First-principles data

r²SCAN gives a single W interstitial in bond-switching amorphous SiO$_2$ of ordinary density (net charge +1, mean of the cells) (remark: the glass is a bond-switching model) a W Bader charge, transition-state configuration of migration of 0.90 e, a total magnetization at the diffusion saddle point of 2 μB, a distance from W to its nearest atom at the transition state of migration of 1.90 Å and a network deformation energy of the glass in the activated state of the diffusion hop of 5.22 eV.